DFT-r2SCAN run on Ca2Ir3Ni in R-3m, No. 166 finished: real part of the dielectric function at 633 nm = -16, imaginary part of the relative permittivity at 633 nm = 28
DFT-r2SCAN run on As2Cu2Mg in I4/mmm, No. 139 finished: real part of the dielectric function at 633 nm = -7.9, imaginary part of the relative permittivity at 633 nm = 11
DFT-r2SCAN run on BaGa2MgRh in P4/mmm, No. 123 finished: real part of the dielectric function at 633 nm = 9.4, imaginary part of the relative permittivity at 633 nm = 16
DFT-r2SCAN run on Au2Ca4Pt in R-3m, No. 166 finished: real part of the dielectric function at 633 nm = -8.2, imaginary part of the relative permittivity at 633 nm = 6.1
DFT-r2SCAN run on Cr4GaMo in F-43m, No. 216 finished: real part of the dielectric function at 633 nm = 2.6, imaginary part of the relative permittivity at 633 nm = 32
DFT-r2SCAN run on Al2Ga3Hf3 in Cmcm, No. 63 finished: real part of the dielectric function at 633 nm = 6.0, imaginary part of the relative permittivity at 633 nm = 23
DFT-r2SCAN run on Al4AuBa2Pd in Amm2, No. 38 finished: real part of the dielectric function at 633 nm = -1.8, imaginary part of the relative permittivity at 633 nm = 11
DFT-r2SCAN run on In3Mg3Sn2 in Pmmm, No. 47 finished: real part of the dielectric function at 633 nm = -32, imaginary part of the relative permittivity at 633 nm = 23
DFT-r2SCAN run on In4GaSn in C2/m finished: real part of the dielectric function at 633 nm = -34, imaginary part of the relative permittivity at 633 nm = 29
DFT-r2SCAN run on Al11LaNi in C2/m, No. 12 finished: real part of the dielectric function at 633 nm = -26, imaginary part of the relative permittivity at 633 nm = 28
DFT-r2SCAN run on La2Ru3 in Cmce, No. 64 finished: real part of the dielectric function at 633 nm = 4.8, imaginary part of the relative permittivity at 633 nm = 28
DFT-r2SCAN run on Cu4ErPd in F-43m, No. 216 finished: real part of the dielectric function at 633 nm = -2.2, imaginary part of the relative permittivity at 633 nm = 14